DFT results

V3Nb2C5 (I4/mmm) | PET-MAD-S 1.6 (machine-learned potential) | lowest Γ-point phonon frequency excluding acoustic modes (imaginary reported as negative): 94.82 cm⁻¹
ZrTe2, sheet, +1% uniaxial strain along a shortest lattice vector, other dimensions held | CHGNet 0.3.0 (machine-learned potential) | lowest Γ-point phonon frequency excluding acoustic modes (imaginary reported as negative): 68.22 cm⁻¹